Task: estimate the DFT (r2SCAN) result for the VSbO4(211) surface (#109).
Answer: E_surf 1.0 J/m2

Experimentally, Cu2ZnGeS4 (I-42m) has a band gap of 2.25 eV (stannite, 300 K, direct).
Q: What does hybrid DFT (HSE06) give for stannite Cu2ZnGeS4 (I-42m)?
A: The computed E_gap is 1.6 eV.